First-principles data

Compound	Symmetry	Functional	Theoretical electronic band gap [eV]
Cm2(CN2)NCl	Cmmm, #65	DFT-r2SCAN	1.8